DFT results

We ran HSE06 ΔSCF on r2SCAN+rVV10 geometries on a surface Ga atom (bonded to 3 N, and to Pt of the adsorbate; level with the adsorbate-free surface's top heavy atom) beside reacted Pt(MeCp)Me3 (split into C8H13Pt (on Ga and N) and CH3 (on Ga)) on clean (10-10)-oriented GaN surface (at a coverage of 1.01/nm²) (remark: its lab check passed, but had no case like this; its calibration, in a metal, may not carry over; other products may be lower) and found that its core-level Ga 2p3/2 binding energy (from the vacuum level of the adsorbate-free surface, calibrated to one measured line) is 1121.53 eV.
We ran HSE06 ΔSCF on r2SCAN+rVV10 geometries on a surface Ga atom (bonded to 3 As, and to N of the adsorbate; 0.2 Å below the adsorbate-free surface's top heavy atom; one of 2 alike) beside intact adsorbed Sn(NMe2)4 on clean (110)-oriented GaAs surface (at a coverage of 0.74/nm²) (remark: its lab check passed, but had no case like this; partly dissociated, with a bond stretched by over 18%; its calibration, in a metal, may not carry over) and found that its core-level Ga 2p3/2 binding energy (from the vacuum level of the adsorbate-free surface, calibrated to one measured line) is 1121.78 eV.